Calculated properties

Ga4FeNaO8 in Pm / r2SCAN+U / largest atomic moment 3.92 μB / magnetisation 0.00 T / lead of parallel spins over the best other order -122 meV per magnetic atom
Pt3Ru2V5 in P2/m / DFT (r2SCAN) / largest atomic moment 1.56 μB / magnetisation 0.02 T / size of the spin polarisation at Fermi level 9 % / lead of parallel spins over the best other order -117 meV per magnetic atom
V3TiN4 in P63/mmc / DFT (r2SCAN) (remark: the magnetic order is undecided) / net moment 0.1 μB per atom
Ru2FeZrB2 in P-6m2 / DFT (r2SCAN) / shear modulus 81 GPa / Young's modulus 212 GPa
Ca5Si2 in Pbam / DFT (r2SCAN) / net moment 0.0 μB per atom
ScSrO in Cmcm / DFT (r2SCAN) / net moment 0.0 μB per atom
Th2InFePO5 in P4/nmm / DFT (r2SCAN) / largest atomic moment 2.44 μB / magnetisation 0.00 T / size of the spin polarisation at Fermi level 0.00 % / lead of parallel spins over the best other order -296 meV per magnetic atom
Mn2Ir in I41/amd / DFT (r2SCAN) / density 12.14 g/cm³ / energy above competing phases -14 meV/atom / cohesive energy 4.94 eV/atom / states at Fermi level 0.57 per eV per atom
Ti5Ge in Cmcm / DFT (r2SCAN) / density 5.11 g/cm³ / energy above competing phases 71 meV/atom / cohesive energy 4.81 eV/atom / states at Fermi level 0.83 per eV per atom
Zr5B4 in Pmmm / DFT (r2SCAN) / volume 15 Å³ per atom
Ni3Ti2ZrAs in P4/nmm / DFT (r2SCAN) / computed band gap 0.0 eV
Sn2Ag3Te5 in R-3m / r2SCAN+rVV10 / bulk modulus 60 GPa